Within r²SCAN+rVV10, HfSnS2Se2 in P2/m, monoclinic (biaxially strained by +0.5% in the (100) plane) is found to have a D(E) averaged from about 0.4 eV below to about 0.4 eV above EF of 0.110 states/eV per atom.
PdSeS in P21/c, monoclinic was studied in DFT (PBE), where its D(E) averaged from about 0.4 eV below to about 0.4 eV above EF equals 0.251 states/eV per atom.